Calculated properties

Crystal  Space group  System  Functional  Remark  Result
RuCoAl12  Amm2  -  DFT-PBE  -  density of states within about 0.4 eV of the Fermi energy 0.356 states/eV per atom
orthorhombic titanium niobium silicide (TiNbSi₄)  No. 38  -  DFT-PBE  -  density of states within about 0.4 eV of the Fermi energy 0.414 states/eV per atom
tetragonal KO₃ (potassium ozonide)  No. 140  -  DFT-PBE  doubtful  density of states within about 0.4 eV of the Fermi energy 0.662 states/eV per atom
Li3Zr2Ir3B  R3m  C substituting for B, 1 in 4  DFT-PBE  -  density of states within about 0.4 eV of the Fermi energy 0.469 states/eV per atom
Ge2Si3C3Sn2  P3m1  -  PBE+D3(BJ)  -  density of states within about 0.4 eV of the Fermi energy 0.096 states/eV per atom
trigonal SnGeSi  No. 156  -  DFT (LDA)  -  density of states within about 0.4 eV of the Fermi energy 0.054 states/eV per atom
trigonal NbSSe  No. 156  In substitutional on Nb (In_Nb) (site 1 of 4), with 8.33% indium  GFN1-xTB (tight binding)  doubtful: it relaxed to a cell whose proportions differ from the given one's by over 8%  density of states within about 0.4 eV of the Fermi energy 0.966 states/eV per atom
tetragonal rhenium ruthenium boride (Re₂RuB₂)  No. 127  W substitutional on Re (W_Re), with 12.5% tungsten  DFT-PBEsol  -  density of states within about 0.4 eV of the Fermi energy 0.575 states/eV per atom
orthorhombic Ti₂NF₂Br  No. 47  Te substitutional on Br (Te_Br), with 16.7% tellurium  DFT-PBE  -  density of states within about 0.4 eV of the Fermi energy 0.362 states/eV per atom
A15 Mo3Pt  Pm-3n  -  SCAN  -  density of states within about 0.4 eV of the Fermi energy 0.945 states/eV per atom
rhombohedral Pt₃NiAl₄ intermetallic  No. 146  neutral interstitial H (Hᵢ), cell size N_atoms = 32  BLYP  -  density of states within about 0.4 eV of the Fermi energy 0.146 states/eV per atom
orthorhombic Nb₄TaC₃N₂  No. 38  -  DFT-PBE  -  density of states within about 0.4 eV of the Fermi energy 0.584 states/eV per atom; ΔE_mix vs. Amm2 Nb₄TaN₅ and Amm2 Nb₄TaC₅ -25.55 meV atom⁻¹
Pt2GeSi  Pmc21  neutral Pt vacancy (next to 4 Ge, 4 Pt and 2 Si), 32-atom cell  DFT (LDA)  -  density of states within about 0.4 eV of the Fermi energy 0.262 states/eV per atom
tetragonal Ba₂Sr₂HfNbTi₂O₁₂  No. 115  -  optB88-vdW  doubtful  density of states within about 0.4 eV of the Fermi energy 0.170 states/eV per atom
hexagonal TaNbCo₃Ga intermetallic  No. 187  -  AM05  -  density of states within about 0.4 eV of the Fermi energy 1.214 states/eV per atom
trigonal titanium tantalum niobium carbide (TiTaNbC₃)  No. 164  -  LAK  -  density of states within about 0.4 eV of the Fermi energy 0.289 states/eV per atom
W7Mo  P-4m2  -  DFT (LDA)  -  density of states within about 0.4 eV of the Fermi energy 0.477 states/eV per atom
BiVSe4  P-6m2  Pb substituting for Bi, 1 in 4  DFT (LDA)  -  density of states within about 0.4 eV of the Fermi energy 0.643 states/eV per atom; spin polarization P close to the Fermi level -10.97 %; cell spin magnetic moment 3.501 μB; largest on-site spin moment 1.129 μB
monoclinic Sn₄GeCSi₁₀  No. 6  -  DFT-PBE  -  density of states within about 0.4 eV of the Fermi energy 0.082 states/eV per atom; ΔE_mix vs. R3m Sn₂GeSi₅ and R3m Sn₂CSi₅ 3.227 meV atom⁻¹
cubic MnS (manganese(II) sulfide)  No. 225  Cr substitutional on Mn (Cr_Mn), substituted fraction x = 1/16  DFT-PBEsol  not the ground state  density of states within about 0.4 eV of the Fermi energy 0.583 states/eV per atom; spin polarization P close to the Fermi level -19.11 %; cell spin magnetic moment 66.63 μB; largest on-site spin moment 3.822 μB
rock-salt yttrium arsenide  No. 225  neutral interstitial H (Hᵢ), cell size N_atoms = 32  WC  -  density of states within about 0.4 eV of the Fermi energy 0.139 states/eV per atom
hafnium tantalum platinum selenide (HfTaPtSe₆)  -  freestanding sheet  DFT-r2SCAN  doubtful  density of states within about 0.4 eV of the Fermi energy 0.368 states/eV per atom
monoclinic tungsten molybdenum telluride (WMo₃Te₈)  No. 6  Sb substitutional on Te (Sb_Te) (site 1 of 8), with 12.5% antimony  WC  -  density of states within about 0.4 eV of the Fermi energy 0.332 states/eV per atom
ZrNbN2  P-3m1  C substituting for N (next to 6 Nb), 1 in 16  DFT-PBE  -  density of states within about 0.4 eV of the Fermi energy 0.333 states/eV per atom